With r²SCAN on HSE06 geometries, we obtain for a N dopant on an O site neighboring a B dopant on a Si site (N_O–B_Si) in alpha-quartz silicon(IV) oxide (charge 0, spin 1, about C1 symmetry, nucleus: O with 1 B at 1.42 Å and 1 Si at 1.59 Å, 2.45 Å from the atom with the most spin) (remark: the ground state is unsure; HSE06, which gave the structure, may spread the hole too far; in a test radical the isotropic part was over 25% off the all-electron value) an isotropic part of the ¹⁷O hyperfine tensor of -1.08 MHz and an anisotropic part b of the ¹⁷O hyperfine interaction (A∥ = a_iso + 2b) of -3.67 MHz.
Calculations on an O vacancy neighboring an Al dopant on a Hf site (V_O–Al_Hf) in monoclinic hafnium dioxide [P2_1/c, no. 14] (charge 0, spin 1/2, on the O site with 3 Hf at a mean 2.08 Å, about C1 symmetry, nucleus: O with 3 Hf at 2.06 to 2.10 Å, 2.1 Å from the atom with the most spin) with DD-PBE0 on HSE06 geometries yield an isotropic part of the ¹⁷O hyperfine tensor of -7.20 MHz, an anisotropic part b of the ¹⁷O hyperfine interaction (A∥ = a_iso + 2b) of -3.33 MHz, a C_Q(¹⁷O) of -1.26 MHz and a site spin magnetisation (Voronoi-cell integration) of 0.053 electrons.